DFT results

Formula & Symmetry & Case & Theory & Remark & Optical birefringence (extraordinary minus ordinary) & experimental value \\
\hline
cadmium(II) selenide (CdSe) & F-43m & at the lattice parameters of CdS & DFT-PBEsol & - & 0.000 & unstrained CdSe (wurtzite, P63mc): size of the birefringence 0.019 (single crystal) \\
rhombohedral potassium niobium oxide & - & at 4 gigapascals & DFT-PBEsol & doubtful & -0.065 & KNbO3 (orthorhombic, Amm2) at ambient pressure: size of the birefringence 0.1323 (single crystal, at 1064 nm) \\